ScPd₅Te in P4/mmm, P_Te, substitution level 1/4
functional: HSE12s
D(E) averaged from about 0.4 eV below to about 0.4 eV above EF: 0.234 states/eV per atom

Hf₂Zr₂NbS₁₀ in P3m1, neutral V_Hf (site 2 of 2), 45-atom host supercell
functional: optPBE-vdW
remark: doubtful: the cells may differ in a second way, such as a distortion that only some of them made, so their differences needn't come from the stated change
D(E) averaged from about 0.4 eV below to about 0.4 eV above EF: 0.160 states/eV per atom

Ca₂Pd₂Zn in C2/m
functional: optB88-vdW
D(E) averaged from about 0.4 eV below to about 0.4 eV above EF: 0.397 states/eV per atom

TaWSSe₃ in P-6m2
functional: r2SCAN+rVV10
D(E) averaged from about 0.4 eV below to about 0.4 eV above EF: 0.380 states/eV per atom

YTi₂Rh₃ in P4/mmm
functional: r²SCAN
D(E) averaged from about 0.4 eV below to about 0.4 eV above EF: 0.702 states/eV per atom

IrRhZnAl in F-43m, Ni_Rh, substitution level 1/8
functional: GGA-PBEsol
D(E) averaged from about 0.4 eV below to about 0.4 eV above EF: 0.287 states/eV per atom

SrPd₂Bi in R-3m, neutral V_Sr, 32-atom host supercell
functional: r2SCAN+SOC
D(E) averaged from about 0.4 eV below to about 0.4 eV above EF: 0.491 states/eV per atom

VW₃Pd₂ in P4mm
functional: vdW-DF2
D(E) averaged from about 0.4 eV below to about 0.4 eV above EF: 0.871 states/eV per atom

TiCu₉In₂ in R-3m
functional: GGA-PBEsol
D(E) averaged from about 0.4 eV below to about 0.4 eV above EF: 0.515 states/eV per atom

Mo₂VSnS₈ in Imm2
functional: r2SCAN-L
D(E) averaged from about 0.4 eV below to about 0.4 eV above EF: 0.234 states/eV per atom
spin polarisation of the electronic states near the Fermi level: 35.69 %
maximum local spin moment: 1.170 μ_B

MnPd₃Ga₂ in P4/mmm, neutral Mn_Ga, 24-atom host supercell
functional: r²SCAN
D(E) averaged from about 0.4 eV below to about 0.4 eV above EF: 0.402 states/eV per atom
spin polarisation of the electronic states near the Fermi level: -15.42 %
total magnetization of the cell: 22.53 μ_B
maximum local spin moment: 4.271 μ_B

La₄HfAs₅ in I4, Zn_As (next to 2 Hf and 4 La), substitution level 1/15
functional: r²SCAN
D(E) averaged from about 0.4 eV below to about 0.4 eV above EF: 0.322 states/eV per atom

Ba₂CuAuAs₂ in C2/m
functional: vdW-DF
D(E) averaged from about 0.4 eV below to about 0.4 eV above EF: 0.138 states/eV per atom

MgTiGa₂ in P4/mmm
functional: r2SCAN+SOC
D(E) averaged from about 0.4 eV below to about 0.4 eV above EF: 0.386 states/eV per atom

NiAs-type CoSb(11-20) slab, 5.7 Å thick film
functional: r2SCAN+rVV10
remark: doubtful
D(E) averaged from about 0.4 eV below to about 0.4 eV above EF: 0.776 states/eV per atom
spin polarisation of the electronic states near the Fermi level: -18.85 %
maximum local spin moment: 1.469 μ_B

pašavaite (Pd₃Pb₂Te₂), Mo_Pd (9-fold site), substitution level 1/12
functional: HISS
D(E) averaged from about 0.4 eV below to about 0.4 eV above EF: 0.263 states/eV per atom

HfPtNiZn in F-43m, Ti_Hf, doped with 25% titanium
functional: r²SCAN
D(E) averaged from about 0.4 eV below to about 0.4 eV above EF: 0.585 states/eV per atom

Nb4InC2P in P-6m2, S substituting for P, 1 in 4
functional: rVV10
D(E) averaged from about 0.4 eV below to about 0.4 eV above EF: 0.441 states/eV per atom

Y₆Pd₄MgGa in I4/mmm
functional: HISS
D(E) averaged from about 0.4 eV below to about 0.4 eV above EF: 0.481 states/eV per atom
highest Γ-point phonon frequency of the simulation cell: 257.8 cm⁻¹
energy relative to the composition-weighted average of Y₃Pd₂Mg and Y₃Pd₂Ga in their P4/mmm forms: -1.86 meV per atom

AgAl5 in P4/mmm, neutral H interstitial, 24-atom cell
functional: OFR2
remark: doubtful
D(E) averaged from about 0.4 eV below to about 0.4 eV above EF: 0.337 states/eV per atom

RuNi₃Al₄ in P4/mmm, Pt_Ni (next to 8 Al and 6 Ni), substitution level 1/12
functional: HSE
D(E) averaged from about 0.4 eV below to about 0.4 eV above EF: 0.258 states/eV per atom

PdCu₅ in Cmmm
functional: r²SCAN
D(E) averaged from about 0.4 eV below to about 0.4 eV above EF: 0.294 states/eV per atom

YCu₂Zn₃ in P6/mmm
functional: optB88-vdW
D(E) averaged from about 0.4 eV below to about 0.4 eV above EF: 0.452 states/eV per atom

Ti₄Mn₃Pd in P4/mmm
functional: GGA-PBEsol
D(E) averaged from about 0.4 eV below to about 0.4 eV above EF: 0.790 states/eV per atom
spin polarisation of the electronic states near the Fermi level: -16.92 %
maximum local spin moment: 0.371 μ_B